Calculated properties

* nitrogen-doped polar orthorhombic Hf0.5Zr0.5O2 (space group Pca2_1), N on 3.12% of anion sites, compensating V_O on 1.56% of O sites, (111) thin film, in-plane biaxial strain 0%, one Hf16Zr16O61N2 quasirandom supercell, homogeneous ferroelectric switching along the Pbcm path in which O²⁻ penetrates the cation planes: r2SCAN+rVV10 transition-state cell volume normalized per cation site 33.15 Å3, calculated band gap (at the transition state) 3.12 eV